compound  system  theory  remark  result
Si(100)-(2×1), with one NH2 and one H on each dimer, and every NH2 on the same side of the row  band of the rock of NH2 bonded to Si (the higher in wavenumber of 2 such; one mode per cell) at the reacting site after the step N-H* + MoO2Cl2 → N-MoO2Cl* + HCl, 1.2 nm² cell  rev-vdW-DF2  the product may have lower forms  harmonic vibrational wavenumber ν̃ 856 cm-1
alpha-quartz SiO2  Si-site Mg adjacent to Si-site B, charge -1, C1 symmetry, local vibrational mode: the 3rd highest of 4, in a phonon gap  r2SCAN  its lab check passed, but had no case like this  ω_harm 927 cm-1; harmonic vibrational frequency with the defect's ¹¹B replaced by ¹⁰B 935 cm-1